Computed values

Mo3Si (Pm-3n), Ir migration by the vacancy mechanism, on Mo's site, paired with a vacancy of Mo, rich limits set by the pure elements or spontaneous vacancies, ignoring other compounds by optB86b-vdW on r²SCAN geometries (remark: the same calculation in r2SCAN missed its lab check; an upper bound; diffusion in real samples may be far faster) => E_a for diffusion, equilibrium c_v, Mo-rich 4.15 eV, E_a for diffusion, equilibrium c_v, Si-rich 3.75 eV
amorphous Al2O3 with a surface OH density of 7.2 nm⁻², surface O atom (bonded to H and 2 Al, and to Hf of the adsorbate; donating an H bond to O; 1.4 Å below the adsorbate-free surface's top heavy atom) beside intact adsorbed Hf(OEt)4, θ = 0.45 nm⁻² by HSE06 ΔSCF on r²SCAN+rVV10 geometries (remark: its lab check passed, but had no case like this; one small patch, and a learned potential made the glass; the surface is metastable, as it has a lower form; a bond of the surface opens) => E_B(O 1s) (adsorbate-free surface E_vac = 0, calibrated to one experimental line) 537.03 eV, O 1s BE shift from the substrate signal 1.04 eV